Calculated properties

S on N's site with added H near the interface of SiO2 on the polar faces of GaN, SiO2/GaN interface 1, gallium-polar (0001) orientation of the GaN, 3.9 Å into the GaN / r²SCAN (remark: one site in one model; not checked against measurements) / binding energy of H relative to an interstitial H 4.8 Å into the GaN, E_F at the VBM of GaN (positive = bound): -0.05 eV / H binding energy, interstitial reference 4.8 Å into the GaN (positive = bound), E_F at the GaN midgap: -0.05 eV / E_bind(H) w.r.t. H_i 4.8 Å into GaN, positive if bound, E_F at CBM(GaN): 0.33 eV